Computed values

Compound  Symmetry  System  Method  Remark  Result
orthorhombic SiSe2  Ibam  neutral Se interstitial, under +1.5% of biaxial strain in the (100) plane, 36-atom cell, Se-rich  DFT (LDA)  doubtful: it includes the strain energy of another functional's geometry  energy of formation 0.53 eV
CoPt₂Ni₃  C2/m  -  EAM (force field)  -  cell volume per atom 11.9 A^3/atom
BiSbTe₃  R3m  neutral tellurium vacancy defect (Vac_Te) (next to 3 Sb), 35-atom cell, from the pure elements  PET-OMat-S+D3(BJ) (machine-learned potential)  -  energy of formation 1.53 eV
glaserite-type K₁.₅Na₀.₅SeO₄  P3̄m1  niobium incorporated on the selenium sublattice (Nb_Se), 1 in 6  DFT (r2SCAN)  doubtful  substitutional energy -3.78 eV